Computed values

With TPSSh, we obtain for orthorhombic copper metasilicate [#51] (remark: not the ground state) a calculated energy of the lowest unoccupied state relative to the highest occupied state of 2.272 eV and a maximum site-projected spin moment of 0.706 Bohr magnetons.
With N12, we obtain for Ge replacing P (site 1 of 2) in trigonal Ga3PAsSb [#156] (1/8 substitution) a calculated energy of the lowest unoccupied state relative to the highest occupied state of 0.000 eV.
Calculations on neutral F in an interstitial position in rhombohedral indium gallium arsenide (In3GaAs4) [#160] (calculated in a cell of 48 atoms) with r2SCAN yield a calculated energy of the lowest unoccupied state relative to the highest occupied state of 0.000 eV.
Calculations on monoclinic indium gallium antimonide (In3GaSb4) [#8] with PBEsol yield a calculated energy of the lowest unoccupied state relative to the highest occupied state of 0.000 eV.
Calculations on Mg replacing Bi (site 1 of 2) in rhombohedral Ge2Bi2Te5 [#160] (25% Mg-doped) with LDA yield a calculated energy of the lowest unoccupied state relative to the highest occupied state of 0.000 eV.
With r2SCAN, we obtain for C replacing Si in trigonal Ge5Si [#157] (1/6 substitution) a calculated energy of the lowest unoccupied state relative to the highest occupied state of 0.000 eV.
With HSE06, we obtain for a neutral Sn antisite on the Pb site (site 1 of 2) in orthorhombic tin lead sulfide (SnPbS2) [#47] (calculated in a cell of 24 atoms) a calculated energy of the lowest unoccupied state relative to the highest occupied state of 0.056 eV.
With AM05, we obtain for a neutral Cd interstitial in Cd3HgSe3Te [P3m1] (32-atom cell) a calculated energy of the lowest unoccupied state relative to the highest occupied state of 0.000 eV.
With rSCAN, we obtain for Nb replacing Ti in cubic titanium osmium ruthenium silicide (TiOsRuSi) [#216] (25% Nb-doped) a calculated energy of the lowest unoccupied state relative to the highest occupied state of 0.000 eV.
Calculations on Ge replacing In (site 4 of 4) in rhombohedral CdIn4P4S [#160] (1/16 substitution) with HSE06 yield a calculated energy of the lowest unoccupied state relative to the highest occupied state of 0.000 eV.
With revM06, we obtain for a neutral Ge vacancy (site 1 of 3) in SiGe [P63mc] (36-atom cell) (remark: doubtful: the moment doesn't fit the electron count, so bands are partly filled on this k-mesh) a calculated energy of the lowest unoccupied state relative to the highest occupied state of 0.000 eV, a total spin magnetic moment of the cell of 2.5 Bohr magnetons and a maximum site-projected spin moment of 0.193 Bohr magnetons.
With DD-r2SCANH, we obtain for a neutral Sc vacancy (site 1 of 2) in ScAlN2 [R3m] (32-atom cell) a calculated energy of the lowest unoccupied state relative to the highest occupied state of 1.580 eV, a total spin magnetic moment of the cell of 3 Bohr magnetons and a maximum site-projected spin moment of 0.700 Bohr magnetons.
Calculations on InGa2As2Sb [I-4m2] with TM yield a calculated energy of the lowest unoccupied state relative to the highest occupied state of 0.000 eV.
With DD-RSH-CAM, we obtain for Si replacing As in orthorhombic InAsS3 [#62] (1/8 substitution) a calculated energy of the lowest unoccupied state relative to the highest occupied state of 0.000 eV.
Calculations on Ti replacing Y in gamma-yttrium disilicate (1/8 substitution) with DD-r2SCANH yield a calculated energy of the lowest unoccupied state relative to the highest occupied state of 5.652 eV, a total spin magnetic moment of the cell of 1 Bohr magnetons and a maximum site-projected spin moment of 0.813 Bohr magnetons.
Calculations on a neutral P vacancy (site 1 of 3) in In3P2As [Pmm2] (24-atom cell) with HSE03 (remark: doubtful: a hybrid seldom loses a moment, so this one has probably kept a false state from its start) yield a calculated energy of the lowest unoccupied state relative to the highest occupied state of 0.000 eV, a total spin magnetic moment of the cell of 0.000 Bohr magnetons and a maximum site-projected spin moment of 0.000 Bohr magnetons.
With rVV10, we obtain for trigonal zirconium vanadium iodide (ZrVI6) [#162] (remark: not the ground state) a calculated energy of the lowest unoccupied state relative to the highest occupied state of 0.152 eV.
With DD-PBE0, we obtain for CuGaSi2O6 [R3] a calculated energy of the lowest unoccupied state relative to the highest occupied state of 3.266 eV.
With r2SCAN, we obtain for neutral He in an interstitial position in trigonal Eu2H3Br [#164] (calculated in a cell of 24 atoms) a calculated energy of the lowest unoccupied state relative to the highest occupied state of 0.192 eV.
Calculations on Ge replacing Mo (site 2 of 2) in β′-molybdenum trioxide (1/8 substitution) with LDA yield a calculated energy of the lowest unoccupied state relative to the highest occupied state of 0.000 eV.
With r2SCAN+D3(BJ)-ATM, we obtain for Sn replacing In (next to 1 N) in orthorhombic In4NPAs2 [#25] (1/16 substitution) a calculated energy of the lowest unoccupied state relative to the highest occupied state of 0.000 eV.
Calculations on a neutral vacant La site in orthorhombic lanthanum zirconium oxide (La2ZrO5) [#63] (calculated in a cell of 32 atoms) with HSE06 yield a calculated energy of the lowest unoccupied state relative to the highest occupied state of 2.542 eV, a total spin magnetic moment of the cell of 1 Bohr magnetons and a maximum site-projected spin moment of 0.694 Bohr magnetons.
With PBEsol, we obtain for a neutral P vacancy in Na2Li2SrP2 [R-3m] (49-atom cell) a calculated energy of the lowest unoccupied state relative to the highest occupied state of 0.000 eV.
Calculations on Fe replacing Ti (site 2 of 2) in orthorhombic HfTi2SiO8 [#35] (1/4 substitution) with HSE06 yield a calculated energy of the lowest unoccupied state relative to the highest occupied state of 1.662 eV, a total spin magnetic moment of the cell of 4 Bohr magnetons and a maximum site-projected spin moment of 3.396 Bohr magnetons.
Calculations on rhombohedral In5Ga3P4As4 [#160] with LDA yield a calculated energy of the lowest unoccupied state relative to the highest occupied state of 0.000 eV.
Calculations on Cl replacing Se (next to 6 Pb) in rhombohedral Pb3Sn2Se2Te3 [#160] (25% Cl-doped) with HSE06 yield a calculated energy of the lowest unoccupied state relative to the highest occupied state of 0.000 eV.
With r2SCAN, we obtain for a neutral vacant O site (site 7 of 10) in triclinic tantalum niobium vanadium oxide (TaNbV2O10) [#1] (calculated in a cell of 28 atoms) a calculated energy of the lowest unoccupied state relative to the highest occupied state of 0.405 eV.
Calculations on rhombohedral scandium zinc bismuth oxide (ScZn2BiO6) [#146] with r2SCAN50 yield a calculated energy of the lowest unoccupied state relative to the highest occupied state of 6.205 eV.
Calculations on Sr replacing Cs in monoclinic Cs2Ge3Te5 [#12] (1/6 substitution) with AM05 yield a calculated energy of the lowest unoccupied state relative to the highest occupied state of 0.000 eV.
With r2SCAN+D3(BJ)-ATM, we obtain for Si replacing S in 1T-hafnium disulfide [#164] (1/18 substitution) (remark: doubtful: the moment doesn't fit the electron count, so bands are partly filled on this k-mesh) a calculated energy of the lowest unoccupied state relative to the highest occupied state of 0.000 eV.
Calculations on Sb replacing Se (next to 1 Cd and 3 Hg) in trigonal Cd2HgSSe2 [#156] (1/8 substitution) with PBEsol (remark: doubtful: the moment doesn't fit the electron count, so bands are partly filled on this k-mesh) yield a calculated energy of the lowest unoccupied state relative to the highest occupied state of 0.000 eV.
Calculations on vanadium replacing Ti in orthorhombic cesium sodium titanium oxide (CsNaTiO3) [#63] (1/8 substitution) with PBEsol yield a calculated energy of the lowest unoccupied state relative to the highest occupied state of 0.725 eV.